DFT results

[r²SCAN] Ag1 Al2 Ca1 Ga2 (P-3m1, trigonal): ε″ (interband, 3 eV) = 19, ε″ (interband, 5 eV) = 5.0
[r²SCAN] BaMg3Zn2 (P6/mmm): hyperbolic window width = 0.00 eV, average interband ε₂ between 800 and 2500 nm = 54
[r²SCAN] LiCaGaF6 (P-31c): mean Bader atomic volume of lithium = 2.8 Å3, mean Bader atomic volume of calcium = 12.0 Å3, mean Bader atomic volume of gallium = 6.4 Å3, mean Bader atomic volume of fluorine = 14.6 Å3
[r²SCAN] Al2 Ba1 Pt2 (I4/mmm, tetragonal): formation energy from the elements = -1.00 eV atom⁻¹
[r²SCAN] Y4GeSi3 (Pmm2) (remark: metallic, and in good metals electrons carry most of the heat): bulk-to-shear modulus ratio = 1.34, longitudinal wave velocity = 6.13 km/s, transverse elastic wave velocity vt = 3.75 km/s, average sound velocity = 4.14 km/s, Debye temperature (ΘD) = 440 K, minimum lattice thermal conductivity = 0.97 W/(m·K)
[r²SCAN] Sr2BiZnO5 (Cmc21): ε″ (interband, 3 eV) = 1.7, ε″ (interband, 5 eV) = 2.0
[r²SCAN] Fr1 O3 Pd2 (R-3m, rhombohedral): calculated Eg (direct) = 0.92 eV, calculated SOC-corrected band gap = 0.65 eV, calculated lowest direct bandgap including spin-orbit interaction = 0.80 eV
[r²SCAN] Ge2 Ir4 Sc1 (P42/mnm, tetragonal): R(450 nm) = 55 %, R(550 nm) = 57 %, R(633 nm) = 56 %, R(650 nm) = 56 %
[r²SCAN] ThIr2Si2 (P4/nmm): number of electrons in occupied 6d states per Th atom = 2.8, barycentre of the filled part of the Th 6d band referenced to the Fermi energy = -3.18 eV, number of electrons in occupied 5f states per Th atom = 0.6, barycentre of the filled part of the Th 5f band referenced to the Fermi energy = -2.25 eV, number of electrons in occupied 5d states per Ir atom = 8.0, barycentre of the filled part of the Ir 5d band referenced to the Fermi energy = -3.54 eV
[r2SCAN+rVV10] I6 Np1 Tl1 (C2/m, monoclinic): calculated Eg (direct) = 0.41 eV
[r2SCAN shifted to the HSE06 gap] C2 Ca1 (I4/mmm, tetragonal): n(0) = 1.93, clamped-ion dielectric permittivity ε(∞) = 3.74, n at 589 nm = 1.99, birefringence in the long-wavelength limit = 0.310, optical birefringence at 589 nm = 0.356, V-number = 23; vs expt.: refractive index 1.75 (tetragonal, at 589 nm, single value), size of the birefringence 0.05 (at 589 nm)
[r²SCAN] Li2LaPuO2Se2 (P4mm): net spin moment = 0.62 Bohr magnetons per atom
[r2SCAN+U] Ba4 Bi3 Ni1 O12 (Im-3m, cubic): density of states at the Fermi level = 0.075 per eV per atom
[r²SCAN] Cl6 In1 K3 (P21/c, monoclinic): band gap Eg neglecting spin-orbit coupling (r2SCAN) = 4.22 eV
[r2SCAN+rVV10] Ag1 As1 Ba1 (P-6m2, hexagonal): ε″ (interband, 3 eV) = 8.1, ε″ (interband, 5 eV) = 6.5
[r²SCAN] Cu1 Ir1 Rh1 (P63mc, hexagonal): average interband ε₂ between 800 and 2500 nm = 88